PBEsol (partly with r2SCAN force constants) + T-matrix predicts that a rhenium substitutional (ReC) in C in Fd-3m, cubic (charge +1, 2 unpaired electrons) (remark: not checked against measurements; leaves out scattering by the defect's spin or reorientation; from a small supercell, whose images affect the defect strongly) has a lowest resonance frequency in phonon scattering from the phase shifts, including broad resonances of 4.2 THz.
PBEsol on r2SCAN+rVV10 geometries gives perovskite BaTiO3 with 1 Sr for Ba and 1 Hf for Ti in 8 formula units (one quasi-random cell, stress-free, space group R3m, pseudocubic axes a ≤ b ≤ c) (remark: not checked against measurements) a site-averaged aa component of the Ba Born effective charge tensor of 2.79 e, an average Z*bb(Ba) of 2.79 e, a mean Ba Born charge Z* parallel to the c axis of 2.79 e, a site-averaged aa component of the Sr Born effective charge tensor of 2.59 e, an average Z*bb(Sr) of 2.59 e and a mean Sr Born charge Z* parallel to the c axis of 2.59 e.
rev-vdW-DF2 on r2SCAN+rVV10 geometries gives the reaction Si-O + NH3 → Si-NH2 + H-O of one molecule with one Si-O bond in densified vitreous SiO2 (at one 1.62 Å bond picked as typical, with the attacked Si bonded to 4 O, and the leaving O to 2 Si at an angle of 137° to the bond) (remark: the same calculation in r2SCAN+rVV10 missed its lab check on reaction energies; the glass is a bond-switching model; other bonds change too; the attacked bond doesn't fully break) a reaction energy ΔE referenced to the isolated molecule and the bare glass, negative if favorable of 1.38 eV.
DD-PBE0 on HSE06 geometries predicts that N on P's site next to interstitial H in zinc-blende InP in F-43m (charge 0, spin 1/2, about C3v symmetry, nucleus: P with 4 In at 2.55 to 2.56 Å, 6.34 Å from the atom with the most spin, mean of 3 alike) has an atomic spin population (Voronoi partitioning) of 0.017 electrons.
HSE06 on r2SCAN geometries predicts that a Zn atom (bonded to 3 O and 1 H; to 4 O without the defect; 1.69 Å from the defect) at an O vacancy with one H 2.4 Å away (charge -1; as H on metal; the missing O was bonded to 1 Ga and 2 Zn; the metals nearest to the vacant site are Zn at 1.5 Å, Ga at 1.6 Å, Zn at 1.6 Å, Zn at 3.5 Å and Ga at 3.6 Å) in a-InGaZnO4 at a low density of 5.24 g/cm³ (remark: such values missed their lab check; a learned potential made the glass; metals trap two of the electrons, and in HSE06 such forms are almost never as stable as charge +1) has a ⁶⁷Zn quadrupole coupling C_Q (eQV_zz/h) of -17.0 MHz.
RPBE//rev-vdW-DF2 gives the reaction Rh(CH2CHCHCH2)Cp(g) + 15/2 H2(g) → Rh(s) + CH2CHCHCH2(g) + 5 CH4(g) (remark: this method missed its lab check, putting depositions too far uphill) a ΔE_elec of reaction of -6.71 eV, a Gibbs free energy of reaction at 200 °C and 1 bar partial pressure of each gas of -4.58 eV, a Gibbs free energy of reaction at 300 °C and 1 bar partial pressure of each gas of -4.38 eV and a Gibbs free energy of reaction at 400 °C and 1 bar partial pressure of each gas of -4.14 eV.
r2SCAN on HSE06 geometries predicts that platinum substituting for titanium (PtTi) in rutile TiO2 (charge -1, spin 1/2, about D2h symmetry, nucleus: O with 3 Ti at 1.95 Å, 4.55 Å from the atom with the most spin, mean of 2 alike) has a ¹⁷O CQ of 1.17 MHz and an atomic spin population (Voronoi partitioning) of 0.007 electrons.
DFT (r2SCAN) gives Hf_Ti in a-Ti42Si8N50 (mean over sites) (remark: a learned potential made the glass) a q_Bader(Hf) of 2.11 e, a VB(Hf) of 11.6 Å^3, a local moment on the Hf atom of 0 μB and a nearest-neighbour distance from Hf of 2.09 angstrom.
hybrid DFT (HSE06) gives manganese substituting for gallium paired with a lithium interstitial defect (Mn_Ga–Li_i) in GaN (charge +1, spin 2, about C1 symmetry, nucleus: Ga with 4 N at 1.93 to 1.96 Å, 3.01 Å from the atom with the most spin) (remark: the isotropic part lacks core polarization) a ⁶⁹Ga principal hyperfine coupling constant (smallest in magnitude) of 12.7 MHz, a ⁶⁹Ga A-tensor eigenvalue of intermediate magnitude of 13.5 MHz and a largest-magnitude principal value of the ⁶⁹Ga hyperfine tensor of 16.3 MHz.
HISS gives an antimony-site vacancy (VSb) in GaSb (net spin 0 μB at charge +1 and 1 μB at charge 0) (remark: one charge is never the lowest (negative U); this method missed its lab check) a donor level (+/0) above Ev of 0.65 eV and a donor level (+/0) below Ec of 0.43 eV.
r2SCAN ΔSCF on r2SCAN+rVV10 geometries predicts that a surface Hf atom (bonded to 6 O, and to N of the adsorbate; 1.4 Å below the adsorbate-free surface's top heavy atom) beside intact adsorbed Ta(NMe2)5 on amorphous HfO2 surface with OH at an areal density of 6.7 nm⁻² (coverage 0.84 per nm²) (remark: its lab check passed, but had no case like this; one small patch, and a learned potential made the glass; a bond of the surface opens; less sure for a transition metal in a compound) has a Hf 4f7/2 core-level shift with respect to the substrate line of 0.54 eV, an initial-state contribution to the substrate-referenced hafnium 4f7/2 binding-energy shift of 0.47 eV and a relaxation contribution to the Hf 4f7/2 chemical shift with respect to the substrate peak of 0.07 eV.
rev-vdW-DF2 predicts that an adlayer of atomic O on Al/Cu-terminated η2-CuAl(001) (axes b < c < a) (1.23 nm² cell) (remark: the surface itself rearranges; lies above a mixture of thinner and denser layers in rev-vdW-DF2) has a work function at an adsorbate density of 4.1 nm⁻² of 4.59 eV and a mean Bader partial charge summed over each adsorbate, at 4.1 adsorbates per square nanometer of -1.64 e.
r2SCAN+rVV10 gives the etch step (*N)SiF3 + HF(g) + HF(g) → *NH + HF(g) + SiF4(g) (HF breaking the last Si-N back bond, with a second HF as the proton's relay; once the site has reacted with 2 HF) on amorphous Si3N4 with 4.3 NH2 and 4.3 NH per nm² (at a site where one Si atom starts bonded to F at 1.58, F at 1.58, F at 1.58, N at 1.67 Å, 1.16 nm² cell) (remark: not checked against measurements; a proton is already shared or passed in the adsorbed state; one patch of a glass that a learned potential made; one site of one small amorphous model; the surface is metastable, as it has a lower form) a joint adsorption energy of both molecules prior to reaction, with negative values for bound states of -1.77 eV.
rev-vdW-DF2 predicts that the reaction AlH(CH3)2* → AlH(CH3)* + CH3* on Al-terminated Al3Ti(110) precovered with 8.6 Br per nm² (1.4 nm² cell) (remark: this method missed its lab check on clean surfaces' barriers; the layer has a lower arrangement that the search missed; the barrier may be far too high, as the path may not begin at the reactant's lowest pose; the surface itself rearranges; counts from the reactant's rearranged layer; may include a further rebuilding of the surface; only an estimate, as no saddle converged) has a transition-state energy relative to the gas-phase reactant of 0.50 eV.
DFT (r2SCAN) gives a Ga atom (with a share of the trapped electrons; neighbours O at 1.87, 1.88 and 1.94 Å; nearest metal Zn at 2.44 Å; 1.55 Å from the defect) at an O vacancy (charge 0; the missing O was bonded to 1 Ga and 3 Zn; nearest metals Ga at 1.5 Å, Zn at 1.6 Å, Zn at 2.7 Å, Zn at 2.8 Å and Zn at 3.1 Å) in a-GaZnO (Ga:Zn = 1:5) (remark: not checked against measurements; a learned potential made the glass; with the core hole its sign may differ) a Ga 1s BE shift (initial state only) vs. mean Ga BE of the defect-free film of -0.32 eV and a ΔEB(Ga 1s, initial state) with respect to the same site in the defect-free cell of -0.40 eV.
r2SCAN+rVV10 predicts that a surface Mo atom (bonded to H and 10 Mo, and to 2 C of the adsorbate; 0.1 Å above the adsorbate-free surface's top heavy atom) beside intact adsorbed (2,4-dimethylpentadienyl)(ethylcyclopentadienyl)ruthenium on bare (110)-oriented molybdenum surface (coverage 0.89 per nm²) (remark: partly dissociated, with a bond stretched by over 18%) has a r(Mo-H) of 2.10 angstrom, a shortest Mo-Mo bond distance of 2.72 angstrom, a length of the longest molybdenum–molybdenum bond of 3.15 angstrom, a length of the shortest molybdenum–carbon bond to the adsorbate of 2.42 angstrom and a maximum bond length r_max(Mo–C_ads) of 2.53 angstrom.
DFT (r2SCAN) predicts that interstitial Si near the interface of Si4O5N2 on Si(001) (1.6 Å into the Si from interface 1, bonded to 5 Si at charge +2, bonded to 4 Si at charge -1) (remark: one site in one model; the defect moves or rebonds away from this site; the same calculation in HSE06 missed its lab check) has a (+1/0) charge transition level above the Si VBM of 0.12 eV.
optB88-vdW on rev-vdW-DF2 geometries predicts that an ordered monolayer of the thiol C18H38S (R-SH → RS* + ½ H2, R = octadecyl) on bare Ta(110) (5.21 molecules per nm², 2 per cell) (remark: this kind of calculation missed its lab check; such changes were mostly too negative; noisy by about 0.05 eV) has a change in work function after coating (Δφ) of -2.55 eV.
HSE06-D3(BJ)//r2SCAN+rVV10 gives the reaction SiH3(NiPr2) → SiH3* + NiPr2* (dissociative adsorption) on adsorbate-free (10-10) surface of wurtzite-type ZnO (1.34 nm² cell) (remark: not checked against measurements; charge probably enters the slab's conduction band, so it's sensitive to the k-mesh and method) a reaction energy ΔE, separated reactants → product, at the most favorable site found of -1.00 eV.
DFT (r2SCAN) predicts that interstitial O near the SiO2/Si0.75Ge0.25(001) interface, with the Si0.75Ge0.25 strained to Si (3.7 Å into the amorphous SiO2 from interface 2, bonded to 1 O + 1 Si at charge 0, bonded to 2 Si at charge -2, Fermi level at the VBM of Si0.75Ge0.25, against O2 molecules) (remark: one site in one model; not checked against measurements) has a formation energy for a defect charge of 0 of 1.47 eV.
rev-vdW-DF2//r2SCAN+rVV10 predicts that the reaction H2(g) + Cl* → H* + HCl(g) (exchange with a surface group; the molecule's H atom bonds to the surface group's Cl atom, and the rest of the molecule stays on the surface) at a surface Al atom on AlSb (110) surface, otherwise clean (a neighbouring Sb bears H, 1.61 nm² cell) (remark: not checked against measurements; that state lies past the path's highest saddle) has an E_ads of the unreacted molecule (negative = bound) of -0.07 eV.
DFT (r2SCAN) gives interstitial Ni at the Ga core of the Lomer edge dislocation in GaP in F-43m (Burgers vector 1/2⟨110⟩, line along ⟨110⟩, glide plane (001), core structure: 5/7 ring, one defect per 15.4 Å of line) (remark: this method missed its lab check in Si; includes the potential of a charged line, which depends on the cell; the crystal between the cell's cores is strongly sheared) a binding energy to the dislocation (positive = attractive) for a mid-gap Fermi level, charge state +1 at the core and 0 in the bulk of 0.21 eV and a binding energy to the dislocation in charge state +1 (positive = attractive) of 0.92 eV.
transition-state theory on ωB97M-V//r2SCAN+rVV10 predicts that the reaction Si3H8(g) + H* → SiH3* + Si2H6(g) (exchange with a surface group; the molecule's Si atom gives one of its own H atoms to the leaving group, and takes the surface's) at a surface Si atom on hydrogen-terminated Si(001)-2×1 surface, in-plane strain +1.5% (positive = tensile) (2.44 nm² cell) (remark: not checked against measurements) has a log10 of the reaction rate per free site in s⁻¹ from the gas at 1 Torr and 400 °C of -9.4, a log10 of the reaction rate per free site in s⁻¹ from the gas at 1 Torr and 600 °C of -6.8, a log10 of the reaction rate per free site in s⁻¹ from the gas at 1 Torr and 800 °C of -5.2, a log10 of the reaction rate per free site in s⁻¹ from the gas at 1 Torr and 1000 °C of -4.0, a log10 of the surface reaction rate constant in s⁻¹, starting from the adsorbed state, at 400 °C of -1.9 and a log10 of the surface reaction rate constant in s⁻¹, starting from the adsorbed state, at 600 °C of 1.6.
LAK on r2SCAN geometries gives an O atom (bonded to 4 In at 2.15 to 2.20 Å) in a-InZnO (In:Zn = 1:2) (defect-free, quenched sample 4) (remark: such values missed their lab check; a learned potential made the glass) a ¹⁷O quadrupole coupling constant (C_Q) of -0.42 MHz.